Computed values

DFT-r2SCAN predicts that TaB [Cmcm] (face: (0 1 0)) has a contribution of {010} to the surface area of the equilibrium crystal shape (ECS) of 11 %. r2SCAN+rVV10 predicts that Bi6Al2Ca5 [Pbam, No. 55] (face: (0 1 0)) has a contribution of {010} to the surface area of the equilibrium crystal shape (ECS) of 0.0 %.